Simulation summary

- third transition state in the aqueous cleavage of the Si-O bond of Si-OH at a corner of the cube Si8O12, whose other corners bear H (a cluster model of SiO2) by HF, 3 further explicit waters, etchant at 1 mol/L, associative path; at this point: Si-O breaks: B3LYP-D4/C-PCM Si–O distance to the leaving group 2.242 Å, abs(ν_imag) 126 cm-1
- near-interface Si dangling bond with three Si back-bonds at HfO2/Si(001), 0.7 Å into the Si from interface 2, the lower (001) face of Si against HfO2, total charge 0, reaction: Si-H + H′2 → Si-H′ + HH′: HSE06 + transition-state theory with a kT/h prefactor (remark: one path at one site in one model; this method missed its lab check) base-10 logarithm of the zero-point-corrected forward rate in s⁻¹ at 125 °C -8.8, base-10 logarithm of the zero-point-corrected forward rate in s⁻¹ at 400 °C 0.3, log10(k_reverse [s⁻¹]) at 125 °C, incl. ZPE -3.7, log10(k_reverse [s⁻¹]) at 400 °C, incl. ZPE 3.3
- antipolar orthorhombic (Pbca) HfO2 with La on 12.5% of the cation sites and compensating vacancies on 3.12% of the O sites, with the dopants filling adjacent cation planes in turn, normal to the polar phase's a axis, stress-free, Hf28La4O62 cell: r2SCAN+rVV10 (remark: not checked against measurements) shortest pseudocubic lattice parameter 5.060 Å, length of the middle pseudocubic axis 5.124 Å, largest pseudocubic lattice parameter 5.299 Å
- In2O3 (amorphous), reaction In-O + H2 → In-H + H-O of one molecule with one In-O bond, on average for 3 bonds taken as representative: rev-vdW-DF2 on r2SCAN+rVV10 geometries (remark: barely checked against measurements; a learned potential made the glass; probably about 0.2 eV too low, to judge by coupled cluster on molecules; the search is unsure in glasses with a metal; reducing the cations instead may be far more favourable) ETS (vs. free gas + empty glass) 1.77 eV
- free-standing (001) slab of monoclinic (P21/c) ZrO2 with 6 cation layers, 2×1 in-plane supercell, bare slab, 1 Mg replacing Zr plus 1 O vacancy in a 54 Å² cell, dopants in the film's middle layers: one-shot HSE06 on r2SCAN+rVV10 orbitals and geometries (remark: not checked against measurements; the doped film is only metastable; the k-mesh can miss a band edge) depth of the valence band maximum below the higher of the two surface vacuum levels 8.87 eV, IP (surface with the lower vacuum level) 8.62 eV, electron affinity Eea of the termination with the higher vacuum energy 3.70 eV, electron affinity relative to the lower of the film's two vacuum levels 3.45 eV, calculated electronic band gap (counting any surface states) 5.17 eV
- silicon vacancy close to the Si(001)/Si3N4 interface, d = 9.3 Å into Si from interface 1, 4 bonded Si neighbours: r²SCAN (remark: one site in one model; shallow levels aren't counted; a nearby site is lower; a lower state of another sort isn't counted; the defect moves or rebonds away from this site) equilibrium trap charge state with EF at Ev of Si 1 e, charge state of lowest formation energy at the Si conduction band minimum -1 e
- Nb in Im-3m, free-standing 1.17 nm thick (110) film, 5 atomic layers, with 6.4 H atoms/nm² adsorbed in an ordered layer on the top face, 300 K, current along [1-1-1]: PBEsol on rescaled r2SCAN geometries (remark: not checked against measurements) ballistic Landauer conductance per width 17.9 G₀/nm, ballistic Landauer conductance per cross-sectional area G/A 1.19 ×10¹⁵ S/m², ratio of ballistic conductance per cross-sectional area to that of the bulk 0.623, relative conductivity σ/σ_bulk (constant-τ approximation, same τ for both) 0.447, ballistic conductance ratio G/G_clean (same crystallographic direction) 0.862
- α-quartz SiO2 in P3_221, gold-on-silicon substitution (Au(Si)), energetically preferred configuration in each charge state: HSEsol (remark: depends on the cell's size; not checked against measurements) relaxation volume in charge state -1 with the Fermi level at the valence band maximum 45.9 Å^3, relaxation volume (charge state -1, electron reservoir at the CBM) 29.3 Å^3, ∂E^f/∂ε_biax, (001) plane, tensile ε > 0, q = -1, EF = VBM -125 meV/%, strain derivative of the defect formation energy for uniaxial stress along [100] (tensile strain positive), charge state -1, EF at the VBM, minimum over defect orientations -87 meV/%, max ∂E_form/∂ε for [100] uniaxial stress, tension positive, maximum taken over orientations, charge state q = -1, εF = VBM 3 meV/%
- MgO, magnesium vacancy (V(Mg)), total magnetic moment 3 μB for q = +1 and 2 μB for q = 0: HISS (remark: this method missed its lab check) (0/+) donor level above the valence band 0.81 eV, (0/+) donor level below the conduction band 7.00 eV
- Si(110) with adsorbed H covering the rest of the surface, band of the bend of GeH bonded to Ge and two Si (2 modes per cell) at the reacting site before the step CH3* + H* → CH4(g) (at two bonded surface atoms (Ge-CH3 and Ge-H)), cell area 1.3 nm²: r2SCAN+rVV10 minimum harmonic wavenumber among the band's modes 574 cm-1, position of the band's highest-lying mode in the harmonic approximation 583 cm-1
- gas-phase dissociative electron attachment e⁻ + Ti(OMe)4(NHMe2) → Ti(OMe)4⁻ + HNMe2: ωB97M-V//ωB97X-D3(BJ) (remark: not checked against measurements) thermochemical threshold at 0 K 0.12 eV
- wet chemical oxidation of the Ge-Si bond in SiGe (cluster model Ge(SiH3)2(OH)-SiH3) by ClO⁻ in water, reactants plus 3 explicit H2O, etchant conc. 1 M, multistep oxidative route: ωB97M-V/C-PCM//B3LYP-D4 (remark: this method missed its lab check; the change with temperature is unreliable; only the oxidant's O transfer was searched, and its Cl transfer may be much faster; ωB97M-V's barriers for Ge and SiGe are far above those from measured etch rates) log10 of the reaction rate per bond in 1/s from the Eyring equation at 80 °C with 1 M etchant 6.2
- bare Al(100) following iodine adsorption, 9.4 × 10¹⁴ cm⁻² I added, removal of one surface atom as AlI(g), 1.27 nm² surface cell: rev-vdW-DF2//r2SCAN+rVV10 (remark: not checked against measurements; a rebuilt layer, which a real surface needn't reach; an upper bound) energy cost of removal at the easiest site found, with any ligands abstracted from the surface 1.85 eV
- baddeleyite-type HfO2, aluminum–copper defect pair (Al(Hf)–Cu(i)), charge +3, spin 1/2, about C1 symmetry, nucleus: Cu with 5 O at 1.80 to 2.36 Å, 1 Al at 2.53 Å and 1 Hf at 2.68 Å, part of the defect, 3.24 Å from the atom with the most spin: r2SCAN on HSE06 geometries (remark: not checked against measurements) CQ(⁶³Cu) 69.4 MHz
- elementary step CH2CHCH2* → CH2CCH2* + H* on the Si termination of NiSi2(111) at 15.6 nm⁻² Ni precoverage, surface cell area 1.15 nm²: harmonic transition-state theory on RPBE//rev-vdW-DF2 base-10 logarithm of the forward reaction rate constant in s⁻¹ at 200 °C 0.9, base-10 logarithm of the forward reaction rate constant in s⁻¹ at 300 °C 3.0, base-10 logarithm of the forward reaction rate constant in s⁻¹ at 400 °C 4.5, log10 of the reverse reaction rate per site in s⁻¹ at unit coverages and 300 °C 10.8
- θ-Al2O3, interstitial molybdenum (Mo(i)), lowest-energy structure on the migration pathway: GGA-PBEsol (remark: a rival form or path lies close; the supercell may bias an open shell's anisotropy; not checked against measurements) algebraically smallest eigenvalue of Pij, the elastic dipole tensor, in the +2 charge state with EF at the valence-band edge (positive if the crystal expands) -2.9 eV, intermediate principal double-force moment of the defect (elastic dipole, positive = expansive), charge +2, Fermi level at the top of the valence band 14.2 eV, highest principal component of the elastic dipole tensor, P_max (charge state +2, Fermi level at the valence band maximum, positive for expansion of the host) 43.9 eV